DFT results

At the GGA-PBEsol level, Ge₃Si₃N₈ in R3 shows a compression modulus of 229 GPa. According to PET-OMat-S (machine-learned potential), Si₆GeC₃Sn₂ in Cm has a compression modulus of 88 GPa. According to MACE-MPA-0 (machine-learned potential), Ga₃AlAu₂ in Pn3̄m has a compression modulus of 77 GPa. At the PET-OMat-S (machine-learned potential) level, CoAgAl2 in P4/mmm shows a compression modulus of 115 GPa. According to PET-OMAD-S (machine-learned potential), WNbO₄ in Cmmm has a compression modulus of 263 GPa. At the SevenNet-0 (machine-learned potential) level, Zn₂Li₂CaBa in Amm2 shows a compression modulus of 20 GPa. At the MACE-MPA-0 (machine-learned potential) level, Ca₄Se₃SO₁₂ in Pm shows a compression modulus of 65 GPa. According to GGA-PBE, FePCl in Pmn2₁ has a compression modulus of 83 GPa.